First-principles data

| Crystal | Symmetry | System | Method | Work function [eV] |
|---|---|---|---|---|
| NbMoSe₄ | Cm, No. 8 | free-standing 2D crystal, 1L | r2SCAN+D3(BJ) | 5.7 |
| ordered Ta₀.₅Nb₀.₅C | - | (110)-oriented slab, ~11 Å slab cut parallel to {100} of the cubic parent structure, with Hf occupying the outermost Nb sites | DFT (PBEsol) | 3.5 |
| NbC | - | (001)-oriented slab, ca. 11 Å thick, outermost niobium exchanged for tantalum | DFT (PBEsol) | 3.8 |
| insizwaite (PtBi₂) | - | (001) face, 10.1 Å thick | RPBE | 3.8 |